DFT results

[DFT-HSE06] near-interface V_Ga at SiO₂/GaN(11̄00), depth 3.4 Å in GaN from interface 2, 4 N nearest neighbours (remark: one site in one model; this method missed its lab check): position of the vertical -1 → -2 level above the top of the valence band of GaN = 2.59 eV, Franck-Condon relaxation energy in charge state -2 after the vertical transition from -1 = 0.69 eV, position of the vertical -2 → -1 level above the top of the valence band of GaN = 1.47 eV, Franck-Condon relaxation energy in charge state -1 after the vertical transition from -2 = 0.44 eV, configuration-coordinate difference ΔQ between the -1 and -2 charge states = 3.3 amu^½ Å